We ran optB86b-vdW on In3GaTe2Se2 in R3m (remark: doubtful: it includes the strain energy of another functional's geometry) and found that its E_form is -0.35 eV per atom.

When Be3HgTe4 in P-43m is calculated with r²SCAN+D3(BJ), the E_form is -0.31 eV per atom.

When Sc3SnC in Pm-3m is calculated with PET-OMat-S (machine-learned potential), the E_form is -0.81 eV per atom.

When ordered SnS0.6Te0.4 in C2/m is calculated with GGA-PBEsol, the E_form is -0.37 eV per atom.

When Zr5Ag in P4/mmm is calculated with r2SCAN meta-GGA, the E_form is -0.02 eV per atom.

We ran PET-MAD-S 1.6+D3(BJ) (machine-learned potential) on NaAgS in Cmme (remark: doubtful: it relaxed to a cell whose proportions differ from the given one's by over 8%) and found that its E_form is -0.76 eV per atom.

When SrCaNI in P-6m2 is calculated with GGA-PBEsol, the E_form is -1.30 eV per atom.

We ran r²SCAN+SOC on ordered ZnS0.25Te0.75 in R3m (remark: doubtful: it includes the strain energy of another functional's geometry) and found that its E_form is -0.61 eV per atom.